At the r2SCAN with spin–orbit coupling level, electrons in HgCd7Te8 [F-43m] (remark: The undoped crystal's own electrons and holes change the coefficient by 10 μV/K or more up to 10¹⁸ per cm³ at 900 K, and the second set's often at heavier doping and lower temperature too. Those values hang on the gap, and on giving electrons and holes the same relaxation time. r2SCAN usually makes a gap too narrow. HSE06 gives these bands a gap of 1.00 eV) shows a Seebeck coefficient at 600 K (doping 1e+18 per cm³) of -261 μV/K and a Seebeck coefficient at 600 K (doping 1e+19 per cm³) of -107 μV/K.
At the r²SCAN level, monoclinic Ag2PdP2O7 [C2/c] shows a static permittivity of 8.5.
At the r2SCAN with spin–orbit coupling level, holes in the valence band of tetragonal Pt5TlAs [P4/mmm] (remark: The undoped crystal's own electrons and holes change the coefficient by 10 μV/K or more up to 10²⁰ per cm³ at 300 K, up to 10²¹ at 600 K and up to 10²¹ at 900 K, and the second set's often at heavier doping and lower temperature too. Those values, of which some even have their sign reversed, hang on the overlap, and on giving electrons and holes the same relaxation time. r2SCAN can close a real gap. HSE06 gives these bands no gap) shows a Seebeck coefficient at 600 K (doping 1e+18 per cm³) of -4 μV/K, a Seebeck coefficient at 600 K (doping 1e+19 per cm³) of -4 μV/K, a Seebeck coefficient at 600 K (doping 1e+20 per cm³) of -3 μV/K and a Seebeck coefficient at 600 K (doping 1e+21 per cm³) of 6 μV/K.
At the r2SCAN with spin–orbit coupling level, conduction-band electrons in monoclinic RbNaTiO3 [C2/c] shows a Seebeck coefficient at 300 K (doping 1e+18 per cm³) of -618 μV/K, a Seebeck coefficient at 300 K (doping 1e+19 per cm³) of -420 μV/K, a Seebeck coefficient at 300 K (doping 1e+20 per cm³) of -231 μV/K and a Seebeck coefficient at 300 K (doping 1e+21 per cm³) of -83 μV/K.
At the r²SCAN level, the Ge 3d core level of orthorhombic NiGe [Pnma] (reference: germanium, in space group 227) shows a binding energy from the Fermi level of 28.98 eV, a binding energy shift of -0.38 eV, an initial state part of the shift of -0.03 eV and a screening part of the shift of -0.35 eV.
According to HSE, holes in the valence band of orthorhombic Tb2SnS5 [Pbam] has a Seebeck coefficient at 900 K (doping 1e+18 per cm³) of 272 μV/K, a Seebeck coefficient at 900 K (doping 1e+19 per cm³) of 520 μV/K, a Seebeck coefficient at 900 K (doping 1e+20 per cm³) of 332 μV/K and a Seebeck coefficient at 900 K (doping 1e+21 per cm³) of 153 μV/K.
According to HSE06 with spin–orbit coupling, conduction-band electrons in rhombohedral K2SrBe2F8 [R-3m] has a Seebeck coefficient at 900 K (doping 1e+18 per cm³) of -562 μV/K, a Seebeck coefficient at 900 K (doping 1e+19 per cm³) of -365 μV/K and a Seebeck coefficient at 900 K (doping 1e+20 per cm³) of -178 μV/K.
According to r²SCAN, orthorhombic BaGeN2 [Cmce] has a mean on site force constant (Ba) of 87 N/m, a mean on site force constant (Ge) of 427 N/m and a mean on site force constant (N) of 229 N/m.